A Pt_Ga⁰ center (8-fold site) in Ga₃MgPt₄Sr₂ (P-4m2, #115) (calculated in a cell of 40 atoms) was studied in DFT-r2SCAN, where its near-Fermi-level density of states (DOS, window half-width ≈ 0.4 eV) equals 0.423 states/eV per atom.

A V_Zn⁰ center (site 3 of 3) in AlY₆Zn₅ (Cmmm, #65) (calculated in a cell of 36 atoms) was studied in DFT-HSE06, where its near-Fermi-level density of states (DOS, window half-width ≈ 0.4 eV) equals 0.644 states/eV per atom.

B₆MnV (Cm, #8) was studied in DFT-HSE06, where its near-Fermi-level density of states (DOS, window half-width ≈ 0.4 eV) equals 0.142 states/eV per atom, its electron spin polarization in an energy window around EF equals 28.28 %, its highest zone-center phonon frequency of the computed cell equals 914.8 1/cm and its maximum local spin moment equals 2.480 Bohr magnetons.

Within rVV10, a Pd_V center in V (Im-3m, #229) (1-in-32 replacement) is found to have a near-Fermi-level density of states (DOS, window half-width ≈ 0.4 eV) of 1.511 states/eV per atom.